At the RPBE on r²SCAN geometries level, Be migration by the vacancy mechanism in ScAl in Pm-3m (on Sc's site, paired with a vacancy of Sc, rich limits set by the pure elements or spontaneous vacancies, ignoring other compounds) (remark: the same calculation in r2SCAN missed its lab check; the whole cell distorts, so it may depend on the cell's size; may not be converged with the cell's size; an upper bound; diffusion in real samples may be far faster) shows a diffusion activation energy at the equilibrium vacancy concentration under Sc-rich conditions of 2.30 eV and a diffusion activation energy at the equilibrium vacancy concentration under Al-rich conditions of 1.44 eV.